DFT results

Formula, Symmetry, System, Theory, Lattice parameter a [Å], c [Å], Average nearest-neighbor distance at the 4-coordinate dopant site [Å], Change in average atomic volume [%]
PbSn2O3, P4/nmm, "In substituting for Sn (site 2 of 2), 1 in 8", rev-vdW-DF2, 3.878, 14.82, 2.303, -1.573